Computed values

With DFT-r2SCAN, we obtain for BaRh3Ga2 [P6/mmm] a bulk modulus of 127 GPa.
Calculations on the (110) surface of TbFe8Al4 [I4/mmm] with DFT-r2SCAN yield a surface energy of 1.98 J/m².